Calculated properties

[HSE06@PBE] InAlO3 in R3, +2.25% biaxial strain in the (0001) plane, other dimensions held: computed direct band gap = 3.807 eV
[PBE] Mg2Zn4SSe5 in P3m1, +0.8% biaxial strain in the (0001) plane: computed direct band gap = 1.478 eV
[PBE] HfTi2O6 in C2: computed direct band gap = 3.821 eV
[HSE06@PBE] HfSnGe4Si2O16 in Cm: computed direct band gap = 4.027 eV
[HSE06@PBE] h-BN-type MgO, started as wurtzite: computed direct band gap = 5.201 eV [observed: MgO (magnesia, Fm-3m): band gap = 7.8 eV]
[PBE] PtSe2, sheet: computed direct band gap = 1.599 eV
[r2SCAN] ordered Hf0.25Zr0.75O2 in Immm, on the lattice of HfTi3O8: computed direct band gap = 4.599 eV
[PBE0] SiSe2 in P3_121, +1% biaxial strain in the (0001) plane, other dimensions held: computed direct band gap = 3.301 eV